Simulation summary

We ran TPSS on ordered MgZr0.5Ti0.5O3 [R3, No. 146] (remark: doubtful) and found that its orientationally averaged effective hole mass (harmonic average) is 2.056 m0. We ran optPBE-vdW on a substitutional aluminum impurity at the nickel site (13-fold site) in Fe3Co4Pt3Ni2 [Pm, No. 6] (1 in 6) and found that its electronic density of states near the Fermi level (within about 0.4 eV) is 1.009 states/eV per atom, its near-EF spin polarization is -54.37 %, its total spin moment per cell is 51.12 μB and its highest spin moment of any atom is 2.781 μB.